DFT results

Within SevenNet-l3i5 (machine-learned potential), MgCdZnO3 (space group P1, no. 1) (P1-ordered, unlike-pair fraction 53%) is found to have an energy relative to the Cm ordering with 50% unlike pairs of -2.857 meV per atom.

Within r²SCAN+rVV10, ordered WS0.75Se1.25 (space group Cm, no. 8) (Cm-ordered, unlike-pair fraction 55%) (remark: doubtful: it includes the strain energy of another functional's geometry) is found to have an energy relative to the Cm ordering with 50% unlike pairs of -0.571 meV per atom.